Simulation summary

formula  system  functional  remark  nearest-neighbor distance of the C atom, to N [Å]  Bader charge of the C atom [e]
C replacing O in the TiN(001) / a-HfO2 / TiN(001) stack with 5.2 O atoms per nm² in excess  at interface 1, in the electrode monolayer next to the oxide, with 1 Hf–defect and 1 Ti–defect bonds, 8.6×10¹³ cm⁻²  r2SCAN  one site in one model; the defect moves or rebonds away from this site  1.37  -0.82